Computed values

* Pd2HfO5 in Imm2: r2SCAN net spin moment 0.00 μB per atom
* Zr2PON in Pmmn: r2SCAN+rVV10 net spin moment 0.00 μB per atom
* bismuth in R$\bar{3}$c: PBEsol net spin moment 0.00 μB per atom
* strontium boride (Sr$_2$B) in C2/m: r2SCAN net spin moment 0.03 μB per atom
* TiFeNiAl intermetallic in F$\bar{4}$3m: r2SCAN net spin moment 0.00 μB per atom
* Ti3Nb2Mn5 in R-3m: r2SCAN net spin moment 0.34 μB per atom
* SrNbWTe5 in P1: r2SCAN (remark: the magnetic order is undecided) net spin moment 0.00 μB per atom
* barium magnesium oxide (Ba$_2$MgO$_3$) in C2/c: r2SCAN net spin moment 0.00 μB per atom
* Pt2Se in R-3m: r2SCAN+rVV10 net spin moment 0.00 μB per atom
* Al4 Ge1 Hf1 Sb1 in Amm2: r2SCAN net spin moment 0.00 μB per atom
* Sc2GaB2 in Pmmm: r2SCAN (remark: the magnetic order is undecided) net spin moment 0.00 μB per atom
* CaSc$_2$Ni intermetallic in Pnma: r2SCAN net spin moment 0.04 μB per atom
* ilmenite-type CuVO$_3$ in R$\bar{3}$: r2SCAN+U net spin moment 0.00 μB per atom
* molybdenum tin arsenide (MoSn$_3$As$_6$) in Cmmm: r2SCAN+rVV10 net spin moment 0.00 μB per atom
* Cu2 Fe1 In2 Mn1 O8 in P2$_1$/m: r2SCAN+U (remark: the magnetic order is undecided) net spin moment 0.07 μB per atom
* nickel indium germanide (NiInGe) in R$\bar{3}$m: r2SCAN net spin moment 0.00 μB per atom
* LaNi2Rh5B2 in Cmmm: PBEsol (remark: the magnetic order is undecided) net spin moment 0.00 μB per atom
* platinum gold oxide (PtAu$_2$O$_5$) in P$\bar{1}$: r2SCAN (remark: the magnetic order is undecided) net spin moment 0.01 μB per atom
* strontium lanthanum scandium oxide (Sr$_2$LaScO$_5$) in P2$_1$2$_1$2$_1$: r2SCAN net spin moment 0.00 μB per atom
* niobium cobalt arsenide (NbCo$_2$As$_3$) in P2$_1$/c: r2SCAN+rVV10 net spin moment 0.00 μB per atom
* Sr$_9$Ni$_2$Pd$_{19}$ intermetallic in P$\bar{3}$m1: r2SCAN (remark: the magnetic order is undecided) net spin moment 0.07 μB per atom
* Ac1 S3 Sb1 in C2/c: r2SCAN+rVV10 net spin moment 0.00 μB per atom
* Ga1 O12 Sb1 Ti4 in Immm: r2SCANh net spin moment 0.00 μB per atom
* B1 C3 N1 in R$\bar{3}$m: r2SCAN net spin moment 0.00 μB per atom